DFT results

formula  space group  functional  result
PbGe7  P3m1  rSCAN  near-Fermi-level density of states (DOS, window half-width ≈ 0.2 eV) 0.115 states/eV per atom
LaSi₆  Cmcm  DFT-LDA  density 4.044 g/cc; avg. NN distance rNN 2.459 Å; lattice constant c 11.18 Å; average La-site bond length (18 nearest neighbors) 3.312 Å